First-principles data

When low-density amorphous InGaZnO4 (5.53 g/cm³) with an O vacancy (mean over samples, Fermi level at the conduction band minimum, against ½O2) is calculated with HISS (remark: a learned potential made the glass; not checked against measurements), the lowest formation energy plus long-range migration barrier (charge +2) is 5.04 eV.